First-principles data

Σ3(111) GB in Cu with interstitial O at site 3 in a 3× supercell / LDA (Quantum ESPRESSO, on a learned potential's structure) / grain boundary segregation energy per defect -0.257 eV / boundary energy γ -0.244 J/m^2
Ru (10-11) GB with C at both interstitial site 2 and the small-volume substitutional site / PET-MAD (a learned potential) / grain boundary segregation energy per defect -0.119 eV / boundary energy γ 0.11 J/m^2 / volume expansion per unit boundary area 0.984 Å